First-principles data

Formula, Case, Theory, Remark, "Largest absolute site moment pointing against the main moment, in its PAW sphere [μ_B]", "Maximum local moment magnitude, PAW-sphere integrated [μ_B]"
H2O (one molecule) on free-standing 1H-MoS2 monolayer with a ring pore of three Mo and three S columns, at the penetration transition state, RPBE-D3(0) on r2SCAN+rVV10 geometries, "the gas bonds to the opening on its way, and may stay there; the molecule can also react with the sheet", 0.16, 0.16